Simulation summary

formula	space group	system	method	remark	result
monoclinic Ni₄La₂Sb₂CN	C2/m, No. 12	-	r2SCAN+rVV10	-	volume 16.4 Å3/atom
rhombohedral AuBi₂Sb (gold bismuth antimonide)	R3̄m, No. 166	(101̄0) surface plane, 7.4 Å film	DFT-LDA	-	density of states within about 0.2 eV of the Fermi energy 0.296 states/eV per atom
monoclinic Y₅HfN₆ (yttrium hafnium nitride)	C2/m, No. 12	(010) surface plane, 15.2 Å film	HSE12s	-	density of states within about 0.2 eV of the Fermi energy 0.217 states/eV per atom
rhombohedral Mn-Fe compound Mn₃Fe₅	R3̄m, No. 166	(112̄0) surface plane, 4.8 Å film	r²SCAN	doubtful: it includes the strain energy of another functional's geometry	surface energy γ 0.95 J m⁻²
MgScCrS4	Imma	Zr substituting for Sc, 1 in 4	HSE	doubtful: the moment doesn't fit the electron count, so bands are partly filled on this k-mesh	theoretical widest DOS gap near the Fermi level E_F 2.068 eV; theoretical highest occupied to lowest unoccupied eigenvalue gap 0.000 eV; total spin moment per cell 12.5 μ_B; largest local magnetic moment (spin contribution) 3.131 μ_B
ScHfZr2	Pnma	(001) surface, 19.2 Å film	r2SCAN+SOC	-	density of states within about 0.2 eV of the Fermi energy 0.869 states/eV per atom
rhombohedral Ru-Co compound Ru₄Co	R3̄m, No. 166	(101̄1) surface plane, 9.1 Å film	r²SCAN	doubtful	work function 4.45 eV
monoclinic BiLa₄AsPTe	P2/m, No. 10	-	OFR2	doubtful: it includes the strain energy of another functional's geometry	ΔE_mix vs. P2/m La₄BiAs₂Te and P2/m La₄BiP₂Te 0.359 meV/atom
MgY3Pd2CuAl2	Amm2	(110) surface, 3.8 Å film	HSEsol	-	density of states within about 0.2 eV of the Fermi energy 0.464 states/eV per atom
Pd4CuAl3	P4/mmm	(110) surface, 8.6 Å film	GGA-PBEsol	doubtful	density of states within about 0.2 eV of the Fermi energy 0.375 states/eV per atom
tetragonal La-Fe-In compound La₂FeIn₈	P4/mmm, No. 123	-	HISS	not the ground state	density of states within about 0.4 eV of the Fermi energy 0.373 states/eV per atom; DOS spin polarization near E_F -12.32 %; largest local magnetic moment (spin contribution) 3.278 μ_B
Mo2GaC MAX phase	P63/mmc	Ag substituting for Mo, 6.25% Ag	HSE	-	density of states within about 0.4 eV of the Fermi energy 0.397 states/eV per atom
orthorhombic La₂ZrO₅ (lanthanum zirconium oxide)	Cmcm, No. 63	Ca atom occupying a La lattice site, 1 in 8	GGA-PBEsol	-	substitution energy E_sub 3.46 eV
orthorhombic Sn₂Au₅Pd₃Sr₄Ge₆	Fmm2, No. 42	-	GGA-PBEsol	-	volume 21.2 Å3/atom
trigonal SrMgO₂ (strontium magnesium oxide)	P3₁21, No. 152	-	SevenNet-0 (machine-learned potential)	-	incompressibility 83 GPa
GaB3N4	P-43m	-	PBEsol+D3	-	theoretical band gap 3.59 eV
trigonal Bi₂In₂AuAg₃Sn₂	P3m1, No. 156	-	PET-MAD-S 1.6 (machine-learned potential)	-	maximum zone-centre phonon frequency ω_max of the modelled cell 167.0 1/cm
triclinic Hg₂Ag₃CuSi₂S₈	P1, No. 1	-	HSE	-	theoretical band gap 1.68 eV
orthorhombic In₂SnO₅ (indium tin oxide)	Cmcm, No. 63	-	r2SCAN+rVV10	-	enthalpy of formation -1.85 eV per atom
orthorhombic SrLaPd₂As₂ (strontium lanthanum palladium arsenide)	Imm2, No. 44	-	r²SCAN	-	mean bond length at the Sr site for 12-fold coordination 3.283 angstrom
rhombohedral Sr-Pt-Al compound Sr₂PtAl	R3m, No. 160	-	MACE-MPA-0 (machine-learned potential)	-	minimum optical phonon frequency ω_min at the Γ point (imaginary modes negative) 74.21 1/cm
rhombohedral HfTi₃Cr₃N₇ (hafnium titanium chromium nitride)	R3m, No. 160	Pb atom occupying a Ti lattice site (site 1 of 3), 11.1% Pb	PBEsol+DMFT	-	maximum dynamically screened moment of a d shell in the paramagnetic state 2.570 μ_B; maximum short-time (τ = 0) d-shell moment 2.886 μ_B
cubic Ti-Ir compound Ti₃Ir	Fm3̄m, No. 225	(110) surface plane, 11.0 Å film	rMS-RPBEl	doubtful: it includes the strain energy of another functional's geometry	surface energy γ 2.08 J m⁻²
wurtzite-stannite HgCu₂SiS₄	-	Co atom occupying a Hg lattice site, 1 in 4	BEEF-vdW	-	total spin moment per cell 3 μ_B; largest local magnetic moment (spin contribution) 2.226 μ_B